Computed values

- α-cristobalite SiO2(101) with 4.9 F atoms per nm², ligand transfer F* + B(CH3)3 → CH3* + BF(CH3)2, which hands CH3 to a top Si atom (originally bonded to 3 O and 1 F), 1.63 nm^2 surface supercell: transition-state theory on ωB97M-V//r2SCAN+rVV10 with a CCSD(T) cluster correction (remark: r2SCAN+rVV10 missed its lab check on barriers) log10 of the rate of crossing the barrier in s⁻¹ (from the gas at 1 Torr, per free site, 150 °C) -21.6, log10 of the rate of crossing the barrier in s⁻¹ (from the gas at 1 Torr, per free site, 250 °C) -17.6, log10 of the rate of crossing the barrier in s⁻¹ (from the gas at 1 Torr, per free site, 350 °C) -14.9, log10 of the rate constant of crossing the barrier in s⁻¹ (from the adsorbed state, 150 °C) -13.5, log10 of the rate constant of crossing the barrier in s⁻¹ (from the adsorbed state, 250 °C) -9.0, log10 of the rate constant of crossing the barrier in s⁻¹ (from the adsorbed state, 350 °C) -5.9